Simulation summary

Within DFT (LDA), Ag2InScTi2 in I4mm, no. 107 is found to have a density of states within about 0.4 eV of the Fermi level of 1.287 states/eV per atom and a largest spin moment on one atom of 0.000 μB.
Within DFT-PBEsol, Co3RuAl2 in P4mm is found to have a density of states within about 0.4 eV of the Fermi level of 0.941 states/eV per atom, a spin polarisation near the Fermi level of -39.80 %, a highest zone-centre vibration of the computed cell of 379.3 cm⁻¹ and a largest spin moment on one atom of 1.431 μB.
BaNi4Si4Sr3 in I4mm, no. 107 (+2.25% biaxial (100) strain at constant perpendicular cell length) was studied in DFT (LDA), where its density of states within about 0.4 eV of the Fermi level equals 0.713 states/eV per atom.
Within DFT-PBEsol, Ga2Al3O8 in C2/m (-2% biaxial strain in the (010) plane) is found to have a density of states within about 0.4 eV of the Fermi level of 0.354 states/eV per atom, an energy relative to the unstrained cell of 8.419 meV/atom and a mean in-plane stress, positive in tension of -7.142 GPa.
CHf3Zr3 in P1, no. 1 was studied in DFT-PBEsol, where its density of states within about 0.4 eV of the Fermi level equals 0.926 states/eV per atom, its shear modulus (Hill average) equals 59.77 GPa, its Young's modulus (Hill average) equals 153.1 GPa, its highest zone-centre vibration of the computed cell equals 570.2 cm⁻¹, its energy of mixing from Hf6C and Zr6C in the P-31m structure equals 0.900 meV/atom and its Poisson's ratio (Hill average) equals 0.281.
Within DFT (LDA), GeSr in P21/m, no. 11 is found to have a density of states within about 0.4 eV of the Fermi level of 0.424 states/eV per atom.
As2Mo3P in R32, no. 155 was studied in LAK, where its density of states within about 0.4 eV of the Fermi level equals 0.412 states/eV per atom.
Al2Co5In in I4/mmm, no. 139 was studied in r²SCAN+SOC, where its density of states within about 0.4 eV of the Fermi level equals 0.482 states/eV per atom, its largest spin moment on one atom equals 2.166 μB and its largest orbital moment on one atom, in size equals 0.071 μB.
Within AM05+SOC, FeOP in P21/c, no. 14 is found to have a density of states within about 0.4 eV of the Fermi level of 0.799 states/eV per atom, a largest spin moment on one atom of 1.060 μB and a largest orbital moment on one atom, in size of 0.047 μB.
AlAs2BaO8 in P-3m1, no. 164 (at the lattice parameters of BaAlP2O8) was studied in r²SCAN+D4, where its density of states within about 0.4 eV of the Fermi level equals 0.520 states/eV per atom.
Se3TeV2 in P-3m1, no. 164 was studied in r²SCAN+D3(BJ), where its density of states within about 0.4 eV of the Fermi level equals 0.567 states/eV per atom, its spin polarisation near the Fermi level equals 72.22 %, its highest zone-centre vibration of the computed cell equals 307.3 cm⁻¹ and its largest spin moment on one atom equals 1.457 μB.
Within DFT-r2SCAN, Ge2HfTi3 in Fmm2, no. 42 is found to have a density of states within about 0.4 eV of the Fermi level of 0.541 states/eV per atom, a highest zone-centre vibration of the computed cell of 319.2 cm⁻¹ and an energy of mixing from Hf2Ge and Ti2Ge in the I4/mcm structure of 22.39 meV/atom.
Within DFT-PBEsol, V10InGa in C2/m is found to have a density of states within about 0.4 eV of the Fermi level of 0.979 states/eV per atom.
Al3NiPtRu in P4mm, no. 99 was studied in SCAN, where its density of states within about 0.4 eV of the Fermi level equals 0.287 states/eV per atom.
Ba2Ga3Si in P6/mmm, no. 191 (biaxial ε∥ = -1%, (11-20) plane) was studied in DFT-r2SCAN, where its density of states within about 0.4 eV of the Fermi level equals 0.431 states/eV per atom, its energy relative to the unstrained cell equals 1.980 meV/atom and its mean in-plane stress, positive in tension equals -1.131 GPa.
Mg6NiPd4Pt in I4/mmm, no. 139 (ε_[001] = +1.6%, uniaxial) was studied in DFT-HSE06, where its density of states within about 0.4 eV of the Fermi level equals 0.234 states/eV per atom, its energy relative to the unstrained cell equals 1.070 meV/atom and its uniaxial stress, positive in tension equals 1.427 GPa.